DFT results

formula & space group & case & method & remark & DOS within ~0.4 eV of E$_{F}$ [states/eV per atom] \\
\hline
orthorhombic Ba$_{2}$SnGe$_{5}$ & Amm2 & - & PBE & - & 0.324 \\
ZrMoWN3 & Cmc21 & - & rSCAN & - & 0.276 \\
hexagonal TiS & P$\bar{6}$m2 & Hf$_{Ti}$, site fraction 1/18 & PBE & - & 0.339 \\
PtCu3 & Pm-3m & Ir substituting for Pt, 1 in 8 & LDA & - & 0.493 \\
tetragonal Cu$_{3}$Au$_{5}$ & I4/mmm & N$_{i}$[0], supercell of 32 atoms & PW91 & - & 0.296 \\
cubic GeSe$_{2}$ & Pa$\bar{3}$ & - & PBEsol & - & 0.227 \\
Pt5AgCu3Al3 & P2/m & neutral Ag-on-Cu antisite (next to 2 Ag, 4 Al and 6 Pt), 24-atom cell & PBEsol & - & 0.218 \\
cubic YB$_{6}$ & Pm$\bar{3}$m & v$_{B}$[0], supercell of 28 atoms & r²SCAN & - & 0.139 \\
rhombohedral HfZr$_{2}$Ti$_{2}$N$_{5}$ & R$\bar{3}$m & C$_{N}$ (next to 6 Ti), 6.67% C doping & revPBE & - & 0.339 \\
SnGe7 & Amm2 & Sb substituting for Sn, 1 in 4 & r²SCAN & doubtful & 0.117 \\
tetragonal Hf$_{2}$Au & I4/mmm & -0.75% biaxial strain in the (001) plane & r²SCAN & - & 0.409 \\
rhombohedral Li$_{4}$Au$_{2}$SiSn & R3m & v$_{Sn}$[0], supercell of 32 atoms & PBE & - & 0.271 \\
Ti3NbAl2C2 & P3m1 & Ge substituting for C (next to 6 Ti), 25% Ge & PBEsol & - & 0.507 \\
rhombohedral Ti$_{2}$NbRu$_{4}$Al & R$\bar{3}$m & Zn$_{Al}$, site fraction 1/4 & PBE & - & 0.255 \\
rhombohedral HfNbCN & R3m & Mo$_{Hf}$, site fraction 1/7 & LDA & - & 0.325 \\
monoclinic CuAl$_{6}$ & C2/m & B$_{i}$[0], supercell of 35 atoms & PBEsol & - & 0.374 \\